{"compound": "Co3Cu", "space_group": "P-3m1, No. 164", "method": "MEAM (force field)", "polycrystalline shear modulus in the Voigt-Reuss-Hill approximation [GPa]": 74.43, "E_Hill [GPa]": 196.9, "C11 [GPa]": 306.0, "C12 [GPa]": 137.4, "C13 [GPa]": 120.8, "C33 [GPa]": 300.9}
{"compound": "tetragonal PdO", "space_group": "P42/mmc", "method": "PBEsol", "C44 [GPa]": 28.05, "polycrystalline Poisson's ratio ν (Hill average)": 0.408, "longitudinal wave velocity of the polycrystalline aggregate [km s⁻¹]": 5.291, "isotropic aggregate V_S [km s⁻¹]": 2.087, "Debye temperature Θ_D from the average sound velocity [K]": 305.2}
{"compound": "gamma-TiH", "space_group": "P42/mmc, No. 131", "system": "+1.2% biaxial strain in the (001) plane", "method": "PBEsol", "softest optical mode frequency at q = 0 (negative if unstable) [cm^-1]": 194.8}
{"compound": "CaZn2CdO4", "space_group": "Pm, No. 6", "method": "PBEsol", "electron effective mass m* [m₀]": 0.17}
{"compound": "InGaAlP3", "space_group": "P3m1, No. 156", "system": "on the lattice of InGaAlAs3", "method": "PBEsol", "remark": "doubtful", "ε_s": 15.2}
{"compound": "ZrHfN2", "space_group": "P4/mmm, No. 123", "method": "MACE-MPA-0 (machine-learned potential)", "B_0 [GPa]": 267}
{"compound": "Mg2Zn3O5", "space_group": "R-3m, No. 166", "system": "+2% uniaxial strain along [11-20], other dimensions held", "method": "PBE", "average nearest-neighbour interatomic distance [angstrom]": 2.146, "shortest Mg–neighbor distance in the first coordination shell [angstrom]": 2.126, "longest Mg bond length in the first coordination shell [angstrom]": 2.165}
{"compound": "In3GaSe4", "space_group": "P3m1, No. 156", "method": "PET-OMAD-S+D3(BJ) (machine-learned potential)", "B_0 [GPa]": 36}
{"compound": "NbWTi2O8", "space_group": "Immm, No. 71", "system": "+4.5% uniaxial strain along [100], other dimensions held", "method": "LDA", "electronic density of states near the Fermi level (within about 0.4 eV) [states/eV per atom]": 0.597, "strain energy per atom [meV/atom]": 25.70, "axial stress under uniaxial loading (tensile positive) [GPa]": 16.88}
{"compound": "InBP2", "space_group": "R3, No. 146", "method": "r²SCAN+D3(BJ)", "remark": "doubtful: it includes the strain energy of another functional's geometry", "formation energy per atom [eV per atom]": 0.15}
{"compound": "Rh", "method": "r2SCAN", "C44 [GPa]": 198.3, "melting point [K]": 1901, "polycrystalline Poisson's ratio ν (Hill average)": 0.258, "longitudinal wave velocity of the polycrystalline aggregate [km s⁻¹]": 6.357, "isotropic aggregate V_S [km s⁻¹]": 3.632, "Debye temperature Θ_D from the average sound velocity [K]": 501.3, "expt.": "C44 = 184 GPa (fcc, 300 K), melting point = 2236 K (IPTS-68 scale), Poisson's ratio = 0.258, longitudinal speed of sound = 6.19 km/s, transverse speed of sound = 3.64 km/s, Debye temperature = 480 K (low-temperature value)"}
{"compound": "PbIn9", "space_group": "C2, No. 5", "system": "on the lattice of PbSn9", "method": "PBEsol", "average nearest-neighbour interatomic distance [angstrom]": 3.071, "avg. NN distance at the In site (6 neighbors) [angstrom]": 3.147}